Calculated properties

| compound | symmetry | method | result |
|---|---|---|---|
| Nb$_{2}$MoCu | P4/mmm | DFT-r2SCAN | ω$_{p}$ 5.19 eV; RMS Fermi velocity 4.20 ×10⁵ m/s; λ × ρ$_{0}$ 8.87 ×10⁻¹⁶ Ω m²; ħω_p,min 5.00 eV; ω$_{p}$,max 5.55 eV; resistivity–mean free path product along the best axis 7.55 ×10⁻¹⁶ Ω m² |
| EuMg$_{3}$Ge$_{3}$ | Cmcm | DFT-r2SCAN | ω$_{p}$ 2.05 eV; RMS Fermi velocity 4.43 ×10⁵ m/s; λ × ρ$_{0}$ 57.7 ×10⁻¹⁶ Ω m²; ħω_p,min 0.73 eV; ω$_{p}$,max 2.50 eV; resistivity–mean free path product along the best axis 38.3 ×10⁻¹⁶ Ω m² |
| Sc5TiAg4 | P4/mmm | DFT-r2SCAN | ω$_{p}$ 3.19 eV; RMS Fermi velocity 3.29 ×10⁵ m/s; λ × ρ$_{0}$ 17.6 ×10⁻¹⁶ Ω m²; ħω_p,min 1.88 eV; ω$_{p}$,max 3.68 eV; resistivity–mean free path product along the best axis 13.9 ×10⁻¹⁶ Ω m² |
| Hf3NbZn8 | P3m1 | DFT-r2SCAN | ω$_{p}$ 2.74 eV; RMS Fermi velocity 3.23 ×10⁵ m/s; λ × ρ$_{0}$ 23.1 ×10⁻¹⁶ Ω m²; ħω_p,min 2.45 eV; ω$_{p}$,max 2.87 eV; resistivity–mean free path product along the best axis 20.8 ×10⁻¹⁶ Ω m² |
| BaCuSn4 | Cmcm | DFT-r2SCAN | ω$_{p}$ 4.66 eV; RMS Fermi velocity 7.34 ×10⁵ m/s; λ × ρ$_{0}$ 17.8 ×10⁻¹⁶ Ω m²; ħω_p,min 4.51 eV; ω$_{p}$,max 4.80 eV; resistivity–mean free path product along the best axis 17.1 ×10⁻¹⁶ Ω m² |
| FeCo7Rh2 | P-1 | DFT-r2SCAN | ω$_{p}$ 5.33 eV; RMS Fermi velocity 4.22 ×10⁵ m/s; λ × ρ$_{0}$ 9.54 ×10⁻¹⁶ Ω m²; ħω_p,min 5.14 eV; ω$_{p}$,max 5.67 eV; resistivity–mean free path product along the best axis 8.84 ×10⁻¹⁶ Ω m² |
| PdPt$_{4}$Au$_{2}$ | Cmmm | DFT-r2SCAN | ω$_{p}$ 5.60 eV; RMS Fermi velocity 4.15 ×10⁵ m/s; λ × ρ$_{0}$ 8.06 ×10⁻¹⁶ Ω m²; ħω_p,min 4.24 eV; ω$_{p}$,max 6.19 eV; resistivity–mean free path product along the best axis 6.41 ×10⁻¹⁶ Ω m² |
| La$_{2}$PdGe$_{3}$ | Fmmm | DFT-r2SCAN | ω$_{p}$ 2.55 eV; RMS Fermi velocity 3.11 ×10⁵ m/s; λ × ρ$_{0}$ 25.6 ×10⁻¹⁶ Ω m²; ħω_p,min 2.40 eV; ω$_{p}$,max 2.72 eV; resistivity–mean free path product along the best axis 22.9 ×10⁻¹⁶ Ω m² |
| Hf$_{4}$Mn$_{3}$Ru | P4/mmm | DFT-r2SCAN | ω$_{p}$ 3.39 eV; RMS Fermi velocity 3.45 ×10⁵ m/s; λ × ρ$_{0}$ 17.2 ×10⁻¹⁶ Ω m²; ħω_p,min 2.56 eV; ω$_{p}$,max 3.73 eV; resistivity–mean free path product along the best axis 13.6 ×10⁻¹⁶ Ω m² |
| Zr2PTe | P63/mmc | DFT-r2SCAN | ω$_{p}$ 3.99 eV; RMS Fermi velocity 5.92 ×10⁵ m/s; λ × ρ$_{0}$ 18.6 ×10⁻¹⁶ Ω m²; ħω_p,min 2.85 eV; ω$_{p}$,max 4.46 eV; resistivity–mean free path product along the best axis 15.1 ×10⁻¹⁶ Ω m² |
| Au$_{8}$Zn$_{2}$Ge | Cm | DFT-r2SCAN | ω$_{p}$ 5.34 eV; RMS Fermi velocity 8.69 ×10⁵ m/s; λ × ρ$_{0}$ 15.7 ×10⁻¹⁶ Ω m²; ħω_p,min 4.59 eV; ω$_{p}$,max 5.78 eV; resistivity–mean free path product along the best axis 13.7 ×10⁻¹⁶ Ω m² |
| Ni$_{7}$Pt | Fm-3m | DFT-r2SCAN | ω$_{p}$ 6.18 eV; RMS Fermi velocity 3.91 ×10⁵ m/s; λ × ρ$_{0}$ 6.28 ×10⁻¹⁶ Ω m²; spin polarization of the current 23 % |
| HfCu$_{9}$In$_{2}$ | R-3m | DFT-r2SCAN | ω$_{p}$ 4.38 eV; RMS Fermi velocity 4.44 ×10⁵ m/s; λ × ρ$_{0}$ 12.7 ×10⁻¹⁶ Ω m²; ħω_p,min 4.17 eV; ω$_{p}$,max 4.48 eV; resistivity–mean free path product along the best axis 12.4 ×10⁻¹⁶ Ω m² |
| MoRu$_{3}$P$_{2}$ | Pmc2$_{1}$ | DFT-r2SCAN | ω$_{p}$ 1.81 eV; RMS Fermi velocity 2.23 ×10⁵ m/s; λ × ρ$_{0}$ 35.4 ×10⁻¹⁶ Ω m²; ħω_p,min 1.32 eV; ω$_{p}$,max 2.16 eV; resistivity–mean free path product along the best axis 26.5 ×10⁻¹⁶ Ω m² |
| MgZrRh$_{2}$ | P4/mmm | DFT-r2SCAN | ω$_{p}$ 3.12 eV; RMS Fermi velocity 4.41 ×10⁵ m/s; λ × ρ$_{0}$ 25.7 ×10⁻¹⁶ Ω m²; ħω_p,min 3.09 eV; ω$_{p}$,max 3.18 eV; resistivity–mean free path product along the best axis 24.1 ×10⁻¹⁶ Ω m² |
| Sr$_{2}$YPd$_{4}$Ga$_{3}$ | P-4m2 | DFT-r2SCAN | ω$_{p}$ 3.59 eV; RMS Fermi velocity 4.20 ×10⁵ m/s; λ × ρ$_{0}$ 17.3 ×10⁻¹⁶ Ω m²; ħω_p,min 2.22 eV; ω$_{p}$,max 4.11 eV; resistivity–mean free path product along the best axis 13.6 ×10⁻¹⁶ Ω m² |
| LaYCuGa | F-43m | DFT-r2SCAN | ω$_{p}$ 2.13 eV; RMS Fermi velocity 2.43 ×10⁵ m/s; λ × ρ$_{0}$ 33.8 ×10⁻¹⁶ Ω m² |
| Hf$_{2}$FeRh | P4/mmm | DFT-r2SCAN | ω$_{p}$ 4.69 eV; RMS Fermi velocity 5.24 ×10⁵ m/s; λ × ρ$_{0}$ 12.4 ×10⁻¹⁶ Ω m²; ħω_p,min 4.42 eV; ω$_{p}$,max 4.82 eV; resistivity–mean free path product along the best axis 11.5 ×10⁻¹⁶ Ω m² |
| Sr$_{5}$Pt$_{2}$Ga$_{5}$ | C2/m | DFT-r2SCAN | ω$_{p}$ 3.19 eV; RMS Fermi velocity 3.47 ×10⁵ m/s; λ × ρ$_{0}$ 18.7 ×10⁻¹⁶ Ω m²; ħω_p,min 2.26 eV; ω$_{p}$,max 4.07 eV; resistivity–mean free path product along the best axis 12.6 ×10⁻¹⁶ Ω m² |
| CuGa$_{2}$ | I4/mcm | DFT-r2SCAN | ω$_{p}$ 9.39 eV; RMS Fermi velocity 12.9 ×10⁵ m/s; λ × ρ$_{0}$ 7.51 ×10⁻¹⁶ Ω m²; ħω_p,min 9.32 eV; ω$_{p}$,max 9.52 eV; resistivity–mean free path product along the best axis 7.04 ×10⁻¹⁶ Ω m² |
| Rh6Zn5Ga | Cmmm | DFT-r2SCAN | ω$_{p}$ 6.56 eV; RMS Fermi velocity 7.50 ×10⁵ m/s; λ × ρ$_{0}$ 8.90 ×10⁻¹⁶ Ω m²; ħω_p,min 6.42 eV; ω$_{p}$,max 6.75 eV; resistivity–mean free path product along the best axis 8.50 ×10⁻¹⁶ Ω m² |
| Nb$_{3}$WCr$_{8}$ | P3m1 | DFT-r2SCAN | ω$_{p}$ 1.84 eV; RMS Fermi velocity 1.39 ×10⁵ m/s; λ × ρ$_{0}$ 21.7 ×10⁻¹⁶ Ω m²; ħω_p,min 1.63 eV; ω$_{p}$,max 1.94 eV; resistivity–mean free path product along the best axis 19.8 ×10⁻¹⁶ Ω m² |
| TiV$_{4}$Cr | P2$_{1}$/m | DFT-r2SCAN | ω$_{p}$ 2.75 eV; RMS Fermi velocity 2.31 ×10⁵ m/s; λ × ρ$_{0}$ 16.8 ×10⁻¹⁶ Ω m²; ħω_p,min 2.22 eV; ω$_{p}$,max 3.33 eV; resistivity–mean free path product along the best axis 11.4 ×10⁻¹⁶ Ω m² |
| rhombohedral SmAu3Al7 | No. 167 | DFT-r2SCAN | ω$_{p}$ 3.58 eV; RMS Fermi velocity 7.08 ×10⁵ m/s; λ × ρ$_{0}$ 28.4 ×10⁻¹⁶ Ω m²; ħω_p,min 2.14 eV; ω$_{p}$,max 4.11 eV; resistivity–mean free path product along the best axis 22.1 ×10⁻¹⁶ Ω m² |